Calculated properties

1. Nb2Co4P3 (P-62m): r2SCAN formation energy -0.7 eV per atom
2. K<sub>2</sub>TlAlF<sub>6</sub> (R-3): HSE06 calculated VBM–CBM gap 6.3 eV